DFT results

Q: What does HSE06 hybrid DFT give for BaCaCuAl (R3m)?
A: The volume is 34.5 A^3/atom.

Task: estimate the PBEsol+SOC result for Be₅Zr (P6/mmm).
Answer: volume 10.2 A^3/atom